Calculated properties

Calculations on the etch step (*O)3Si(OH) + HI(g) → (*O)3SiI + H2O(g) (HI replacing OH) on hydroxylated α-cristobalite SiO2(101) surface with a single-silanol density of 4.9 OH/nm² (surface area of 1.63 nm² per cell) with transition-state theory on rev-vdW-DF2//r²SCAN+rVV10 (remark: r2SCAN+rVV10 missed its lab check on barriers) yield a log10 of the reaction rate per free site (s⁻¹) from the gas at 1 Torr and 25 °C of -12.3, a log10 of the reaction rate per free site (s⁻¹) from the gas at 1 Torr and 250 °C of -6.2, a log10 of the reaction rate per free site (s⁻¹) from the gas at 1 Torr and 600 °C of -2.9, a common logarithm of the elementary-step rate constant in s⁻¹ at 25 °C, referenced to the adsorbed state of -5.9 and a common logarithm of the elementary-step rate constant in s⁻¹ at 250 °C, referenced to the adsorbed state of 1.9. Calculations on pentane-2,4-dionate on the Rh(211) surface (1.07 nm² cell, acac: acetylacetonate) with optB88-vdW//rev-vdW-DF2 (remark: not checked against measurements) yield a ΔEf per adsorbate at θ = 0.9 nm⁻² (ref. CH4(g), H2O(g), H2(g)) of 3.45 eV, a ΔEf per adsorbate at θ = 1.9 nm⁻² (ref. CH4(g), H2O(g), H2(g)) of 3.50 eV, a ΔEf per adsorbate at θ = 2.8 nm⁻² (ref. CH4(g), H2O(g), H2(g)) of 3.67 eV, a ΔEf per adsorbate at θ = 3.7 nm⁻² (ref. CH4(g), H2O(g), H2(g)) of 4.22 eV and a ΔEf per adsorbate at θ = 4.7 nm⁻² (ref. CH4(g), H2O(g), H2(g)) of 4.54 eV. With LDA, we obtain for orthorhombic Pbcn HfO2 (in-plane cell vectors of the polar phase's (011) plane scaled by +3% biaxial strain, own orientation of lowest energy) (remark: not checked against measurements) a computed band gap Eg of 4.51 eV. Calculations on a surface Cu atom (bonded to 9 Cu, and to I of the adsorbate; level with the adsorbate-free surface's top heavy atom; one of 11 alike) beside reacted GeI4 (split into GeI (on Cu) and 3 × I (on Cu)) on bare Cu(111) (coverage 1.14 per nm²) with r²SCAN on r²SCAN+rVV10 geometries (remark: other products may be lower) yield a ground-state Bader charge of Cu of 0.08 e, a Bader atomic charge q(Cu) in the core-hole final state, hole charge counted of 0.58 e and a range of initial-state Cu 2p3/2 core-level shifts among like atoms (max − min) of 0.19 eV. With HSE06, we obtain for a Si atom (bonded to 1 N at 1.69 Å and 2 C at 1.80 to 1.82 Å; 0.0 Å from the defect's centre; 0.9 Å into the 4H-SiC from the interface) at a Si dangling bond (backed by two C and one N) (charge +1; 0.9 Å into the 4H-SiC from the interface) in a stack of nitrided SiO2 film on a 4H-SiC(11-20) substrate (remark: one small model of the interface) a q_IAO(Si) in the ground state of 1.30 e. With r²SCAN, we obtain for an In atom (with a share of the trapped electrons; neighbours O at 2.22, 2.23 and 2.26 Å; nearest metal Ga at 2.85 Å; 4.18 Å from the defect) at interstitial H (charge -1; as a hydroxyl; nearest metals Ga at 2.5 Å, In at 2.7 Å, Ga at 3.2 Å, In at 3.2 Å and Ga at 3.5 Å) in a-In–Ga–Zn–O with cation ratio In:Ga:Zn = 2:2:1 (remark: a learned potential made the glass; it may ionize in a larger cell; metals trap two of the electrons, and in HSE06 such forms are almost never as stable as charge +1; includes a lasting rearrangement of the glass) a number of s electrons gained within the atom's sphere on introducing the defect of 0.31. Calculations on CCHCC(C)O(ads) → CCHC(ads) + CCO(ads) on Ir(211) with optB88-vdW//rev-vdW-DF2 (remark: not checked against measurements) yield a surface reaction energy ΔE, each adsorbate in its own cell of -0.29 eV. With CCSD(T)//ωB97X-D3(BJ), we obtain for the gas-phase dissociative ionization e⁻ + SiH2MeCl → SiH2Cl⁺ + CH3 + 2 e⁻ (remark: not checked against measurements) a thermodynamic energy threshold E_thr at 0 K of 11.72 eV.